Compound	Space group	System	Theory	Seebeck coefficient at room temperature and a carrier concentration of 1e+18 cm⁻³ [μV K⁻¹]	Seebeck coefficient at room temperature and a carrier concentration of 1e+19 cm⁻³ [μV K⁻¹]	Seebeck coefficient at room temperature and a carrier concentration of 1e+20 cm⁻³ [μV K⁻¹]	Seebeck coefficient at room temperature and a carrier concentration of 1e+21 cm⁻³ [μV K⁻¹]
RbYS2	R-3m	holes	HSE06 + SOC	515	323	166	45